dysprosium(III) oxide in Ia-3, aluminum interstitial
functional: HSE06
nearest-neighbour distance dNN of Al (neighbour: O), charge +3: 1.74 Å
nearest-neighbour distance dNN of Al (neighbour: O), charge +2: 1.73 Å
nearest-neighbour distance dNN of Al (neighbour: O), charge +1: 1.83 Å
nearest-neighbour distance dNN of Al (neighbour: O), charge 0: 1.85 Å
nearest-neighbour distance dNN of Al (neighbour: O), charge -1: 1.81 Å